At the DD-RSH-CAM with spin-orbit coupling level, Ca1 H6 Pt1 [F4̄3m, no. 216] shows a computed minimum direct energy gap less the fundamental gap with the dielectric-dependent range-separated hybrid DD-RSH-CAM of 0.69 eV. At the r2SCAN, of the electrons alone, at long wavelengths level, Ba2 Hf1 O4 [I4/mmm, no. 139] shows a n of 2.018 and an optical anisotropy Δn of 0.026. According to r2SCAN+rVV10 with independent particles and r2SCAN+rVV10's gap, Ge1 Li1 Sb1 Te3 [P3m1, no. 156] (gap: own, wavelength: 589, thickness: 500) has a polarization-dependent absorption edge shift of 0.01 eV, an optical absorption coefficient α at 589 nm of 94.53 per μm, a theoretical maximum solar cell efficiency for a film 500 nm thick of 25.9 % and an electronic contribution to the relative permittivity at the independent-particle level of 27.48. At the HSE06 hybrid DFT level, GaSbO₄ (gallium antimonate) [Cmmm, no. 65] shows a formation enthalpy of -1.64 eV per atom. According to r2SCAN+rVV10, BCl3 [P63/m] has a formation enthalpy of -1.17 eV per atom. According to r2SCAN, of the electrons alone, at long wavelengths, RbIO3 [R3m] has a n of 1.821 and an optical anisotropy Δn of 0.133. According to r2SCAN+rVV10, Na1 P1 Sr1 [P6̄2m, no. 189] has a volumetric mass density of 3.13 g/cm^3, an energy above the convex hull of competing phases of -85 meV atom⁻¹ and an E_coh per atom of 3.21 eV per atom. According to r2SCAN meta-GGA, KLaO2 [R-3m] has a computed minimum vertical gap between the valence and conduction bands of 4.24 eV. According to r2SCAN with independent particles and G0W0's gap, where absorption reaches 1 per μm, Ga1 I1 O3 Ti1 [R3̄, no. 148] (remark: by direct transitions alone, 0.17 eV above the indirect gap) has a threshold energy hν for an absorption coefficient of 1 per micron of 3.99 eV. At the r2SCAN, of the electrons alone, at long wavelengths level, KLaS₂ (potassium lanthanum sulfide) [R3̄m, no. 166] shows an optical anisotropy Δn of 0.262 and a n of 2.095. According to r2SCAN meta-GGA, In1 Rh2 Y1 [Fm3̄m, no. 225] has a resistivity ρ at 300 K of 16.0 μΩ·cm. At the r2SCAN+D4 level, WOCl4 [I4] shows a volumetric mass density of 3.97 g/cm^3. Experimentally, it has a density of 3.95 g/cm³ (tetragonal).